Computed values

Formula; Space group; System; Theory; Remark; Result
HfZrO₄ (hafnium zirconium oxide); Pc, #7; La at the Zr position next to interstitial H (La_Zr–Hᵢ), polar orthorhombic phase, Hf and Zr in alternate (001) planes, charge -1, spin 1/2, about C1 symmetry, nucleus: Zr with 7 O at 2.12 to 2.38 Å and 1 H at 2.43 Å, with the most spin; r²SCAN on HSE06 geometries; this charge is never the stable one; atomic spin population (Voronoi partitioning) 0.398 electrons
Zr substituting for Ni at the Σ5 (310)[001] symmetric tilt grain boundary in CsCl-type NiAl; -; areal density of 1 Zr per 0.52 nm² of interface, extension normal to the interface at 0 K, in-plane cell vectors frozen, 112-site bicrystal, minimum width 5.7 Å, interfaces 13 Å apart, strain relative to the Zr-free bicrystal length, tensile stress positive; GGA-PBEsol; -; "normal stress σ at a strain of 0% -4.6 GPa; normal stress σ at a strain of 3% 2.4 GPa; normal stress σ at a strain of 6% 7.6 GPa; normal stress σ at a strain of 9% 12.0 GPa; normal stress σ at a strain of 12% 15.6 GPa; normal stress σ at a strain of 15% 18.2 GPa"
H at the Σ5 (310)[001] symmetric tilt grain boundary in fcc Au; -; most stable interstitial site, one solute atom per 0.54 nm²; r²SCAN; this method missed its lab check; solute segregation energy, referenced to an interstitial site in bulk Au (negative values favour segregation) -0.38 eV
a-InGaO (In:Ga = 1:5); -; "Ga atom (bonded to 5 O; to 4 O without the defect; 2.23 Å from the defect) at interstitial H (charge -1; as a hydroxyl; nearest metals Ga at 2.2 Å, Ga at 2.3 Å, Ga at 2.3 Å, Ga at 2.6 Å and Ga at 2.7 Å)"; r²SCAN; "not checked against measurements; a learned potential made the glass; metals trap two of the electrons, and in HSE06 such forms are almost never as stable as charge +1; includes a lasting rearrangement of the glass; without the cell's charged background, about 0.2 eV higher per unit of positive charge; with the core hole its sign may differ"; "initial-state gallium 1s core-electron binding energy minus its mean value in the film without defects -0.23 eV; defect-induced initial-state shift in the Ga 1s binding energy of the same atom -0.15 eV"
a-InZnO (In:Zn = 1:1); -; "In atom (bonded to 4 O and 1 H; to 5 O without the defect; 1.82 Å from the defect) at an O vacancy holding one H (charge +1; as H on metal; the missing O was bonded to 1 In and 2 Zn; nearest metals Zn at 1.8 Å, In at 2.1 Å, Zn at 2.4 Å, Zn at 3.4 Å and Zn at 3.5 Å)"; HSE06 on r²SCAN geometries; "such values missed their lab check, which had only other elements; a learned potential made the glass; the structure isn't a minimum in HSE06"; ¹¹⁵In nuclear quadrupole coupling constant (C_Q) 292 MHz
silicon (111) surface with one CH₃ bonded to every outermost atom; -; "Cl atom (in ClF, which has no bond to the surface; bonded to F) of reacted ClF3 (split into ClF (with no bond to the surface), CH3F (with CH3 from the slab, with no bond to the surface) and F (on Si)), adsorbate coverage of 0.87 per nm²"; r²SCAN+rVV10; other products may be lower; "length of the Cl–F bond 1.66 Å; vertical position with respect to the top non-H surface atom prior to adsorption 3.3 Å"
a-InGaO (In:Ga = 1:2); -; "Ga atom (bonded to 4 O; 2.99 Å from the defect) at interstitial H (charge +1; as a hydroxyl; nearest metals Ga at 2.5 Å, In at 2.9 Å, In at 2.9 Å, Ga at 3.0 Å and Ga at 3.2 Å)"; LAK on r²SCAN geometries; "such values missed their lab check; a learned potential made the glass; the structure isn't a minimum in HSE06"; C_Q (e²qQ/h) of ⁷¹Ga 21.1 MHz
zinc-blende InP; F-43m; C on P's site next to C on P's site, charge +2, Cs symmetry, local vibrational mode: the 2nd highest of 5, in a phonon gap; HSE06 at r²SCAN's lattice; its lab check passed, but had no case like this; harmonic vibrational frequency (64-site supercell, single k-point) 257 cm^-1
bare Pt(111) slab; -; "surface Pt atom (bonded to 9 Pt, and to N of the adsorbate; 0.2 Å above the adsorbate-free surface's top heavy atom) beside intact adsorbed SiMe3(NMe2), adsorbate coverage of 0.94 per nm²"; r²SCAN ΔSCF on r²SCAN+rVV10 geometries; its lab check passed, but had no case like this; "Pt 4f7/2 core-level binding energy (CLBE, Fermi-level reference, aligned to one measured peak) 71.10 eV; XPS chemical shift of Pt 4f7/2 from the substrate component 0.04 eV; Pt 4f7/2 CLS in the initial-state approximation, relative to the substrate peak 0.02 eV; Pt 4f7/2 final-state shift vs. the substrate line 0.02 eV"
the gas-phase protolysis TiCpCl3 + HI → TiCpCl2I + HCl; -; -; transition-state theory with Eckart tunneling on r²SCAN-D4//ωB97X-D3(BJ); the same calculation in ωB97M-V missed its lab check on rates; "common logarithm of the high-pressure limiting rate coefficient in cm³ molecule⁻¹ s⁻¹ at 100 °C -22.4; common logarithm of the high-pressure limiting rate coefficient in cm³ molecule⁻¹ s⁻¹ at 200 °C -20.7; common logarithm of the high-pressure limiting rate coefficient in cm³ molecule⁻¹ s⁻¹ at 300 °C -19.5; common logarithm of the high-pressure limiting rate coefficient in cm³ molecule⁻¹ s⁻¹ at 400 °C -18.7"
W/o-Hf₀.₅Zr₀.₅O₂/W stack in short circuit ((001)-oriented Pca2_1 film, (110)-oriented metal); -; 8 cation planes thick, ordered alloy, bcc W strained to fit the film, abrupt single-domain model, polarization counted from cubic fluorite, with 1 O removed for each outermost cation at its top interface, at the bottom electrode; r²SCAN+rVV10; "this method missed its lab check; includes any change in the interface's bonding"; "ferroelectric modulation of the electron barrier height (polarisation away from minus towards the electrode) -0.71 eV; effective screening length λ_eff -0.060 Å"
bixbyite In₂O₃; Ia-3, #206; Ga at the In position next to interstitial F (Ga_In–Fᵢ), charge 0, spin 1/2, on the In site with 6 O at a mean 2.18 Å, about C1 symmetry, nucleus: In with 6 O at 2.12 to 2.32 Å, 2.32 Å from the atom with the most spin; HSE; the isotropic part lacks core polarization; "¹¹⁵In isotropic hyperfine constant -50.3 MHz; anisotropic ¹¹⁵In hyperfine interaction constant b (A∥ = a + 2b) -1.97 MHz"
Hf at the coincidence interface of Mo(001) with TiN(001); -; substituting for Mo 2.9 Å from the interface plane, one solute atom per 0.79 nm², matched at 8:9 surface cells, rotated by 45°, TiN strained by -0.7% and -0.7%; r²SCAN; "not checked against measurements; an idealized interface, with no sites tried inside the TiN"; impurity segregation energy with respect to the substitutional position in bulk Mo (negative = attractive) 0.05 eV
BP; F-43m; in shear on (111) along [-1-12], other stresses relaxed; r²SCAN; -; "strain normal to the shear plane at 1.4% shear strain 0.0 %; strain normal to the shear plane at 3.5% shear strain 0.0 %; strain normal to the shear plane at 7% shear strain 0.2 %; strain normal to the shear plane at 10.5% shear strain 0.5 %; strain normal to the shear plane at 14% shear strain 0.9 %; strain normal to the shear plane at 17.5% shear strain 1.5 %"
restructured α-cristobalite-phase SiO₂(101) with NH₂ present, following replacement of 3.7 NH₂ per square nanometre by F; -; 1.63 nm² supercell; r²SCAN+rVV10; "from a provisional projection; the surface is metastable, as it has a lower form"; "⟨ICOHP⟩ of F–Si bonds, added F bound to 1 Si -9.10 eV; ICOBI-derived mean bond order of F–Si bonds formed by added F having 1 Si in the first coordination shell 0.68"
zinc-blende InSb; F-43m, #216; vanadium at the In position; r²SCAN+rVV10 with HSE06 band edges; "a further charge may be stable; this method missed its lab check"; only stable charge state 0.00 e
wurtzite AlN; -; Sc at the Al position next to Zr at the Al position (Sc_Al–Zr_Al), q = +1; r²SCAN; such values missed their lab check; N 1s binding energy shift relative to defect-free bulk in the initial-state approximation (single atom 4.2 Å from the defect centre) 0.84 eV
amorphous indium gallium zinc oxide with an atomic ratio of In:Ga:Zn = 2:1:2; -; "O atom (of a hydroxyl; neighbours Ga at 2.00 Å (which has 5 O), In at 2.13 Å (5 O), In at 2.47 Å (5 O); H at 1.000 Å; 1.0 Å from the defect) at interstitial H (charge +1; as a hydroxyl; nearest metals Zn at 2.5 Å, Ga at 2.5 Å, Zn at 2.5 Å, In at 2.7 Å and In at 2.7 Å)"; LAK ΔSCF on r²SCAN geometries; "a learned potential made the glass; includes a lasting rearrangement of the glass; without the cell's charged background, about 0.2 eV higher per unit of positive charge"; oxygen 1s core-level binding energy minus its mean value in the film without defects 1.11 eV
a-InZnO (In:Zn = 5:1); -; "O atom (bonded to 3 In and 1 Zn; 3.68 Å from the defect) at interstitial H (charge -1; as a hydroxyl; nearest metals In at 2.6 Å, In at 3.0 Å, In at 3.0 Å, In at 3.3 Å and In at 3.3 Å)"; HSE06 on r²SCAN geometries; "such values missed their lab check; a learned potential made the glass; the structure isn't a minimum in HSE06; it may ionize in a larger cell; metals trap two of the electrons, and in HSE06 such forms are almost never as stable as charge +1; includes a lasting rearrangement of the glass"; ¹⁷O quadrupolar coupling constant C_Q -3.10 MHz
SiO₂/Si(111) (model 2); -; "O atom (bonded to 2 Si at 1.60 to 1.62 Å with an angle of 161°; 4.1 Å from the defect's centre; 1.9 Å into the amorphous SiO2 from the interface) at a Si dangling bond (backed by three Si, a centre of the Pb family) (charge 0; spin moment 1 μB; 1.1 Å into the Si from the interface) in a stack"; r²SCAN ΔSCF on HSE06 geometries; "atoms' shifts narrowly missed their lab check; one small model of the interface; the mean of any spin-split line"; ΔBE(O 1s) vs. the interior mean of defect-free amorphous SiO₂ -0.47 eV
a-InZnO (In:Zn = 1:5); -; "Zn atom (neighbours O at 1.92, 1.95 and 1.98 Å; H at 1.76 Å; nearest metal Zn at 2.73 Å; 1.76 Å from the defect) at an O vacancy holding one H (charge +1; as H on metal; the missing O was bonded to 4 Zn; nearest metals Zn at 1.9 Å, Zn at 2.0 Å, Zn at 2.0 Å, Zn at 2.6 Å and In at 3.0 Å)"; HSE06 ΔSCF on r²SCAN geometries; "not checked against measurements; a learned potential made the glass; without the cell's charged background, about 0.2 eV higher per unit of positive charge"; zinc 2p core-level binding energy minus its mean value in the film without defects 0.41 eV
the reaction SiHCl3* → SiHCl2* + Cl* on Si-terminated PtSi(011) (axes b < a < c) precovered with 3.8 CH2CHCH2 per nm²; -; 1.58 nm² cell; harmonic transition-state theory on optB88-vdW//rev-vdW-DF2; "the same calculation in rev-vdW-DF2 missed its lab check on clean surfaces' barriers; the barrier may be too high, as the path starts above the reactants' lowest state; the layer rearranges into a higher form than its reference, and a lower one may exist; DFT didn't follow the whole path"; "base-10 logarithm of the forward reaction rate constant in s⁻¹ at 200 °C -3.3; base-10 logarithm of the forward reaction rate constant in s⁻¹ at 300 °C -0.8; base-10 logarithm of the forward reaction rate constant in s⁻¹ at 400 °C 1.0; log10(k_rev/s⁻¹) at 300 °C, per site at unit coverages -9.6; log10 of the reactive sticking coefficient at 300 °C, neglecting site blocking by the layer -12.0"
the reaction AlHCl2* → AlHCl* + Cl* on Al/Cu-terminated η2-CuAl(001) (axes b < c < a); -; -; harmonic transition-state theory on rev-vdW-DF2; this method missed its lab check on barriers; "base-10 logarithm of the forward reaction rate constant in s⁻¹ at 200 °C 8.8; base-10 logarithm of the forward reaction rate constant in s⁻¹ at 300 °C 9.5; base-10 logarithm of the forward reaction rate constant in s⁻¹ at 400 °C 10.1; log10(k_rev/s⁻¹) at 300 °C, per site at unit coverages 9.4; log10 γ at 300 °C, γ = reaction probability per gas-surface collision 0.0"
fluorinated (-111) surface of monoclinic HfO₂ with 18.3 F atoms per nm²; -; "N atom (bonded to 2 C and Hf; one of 2 alike) of intact adsorbed HfCp(NMe2)3, adsorbate coverage of 0.76 per nm²"; PBEsol ΔSCF on r²SCAN+rVV10 geometries; "not checked against measurements; the surface is metastable, as it has a lower form; a bond of the surface opens"; nitrogen 1s core-electron binding-energy shift relative to N bonded to 2 C and Hf in gaseous HfCp(NMe2)3, averaged over 3 such atoms 1.23 eV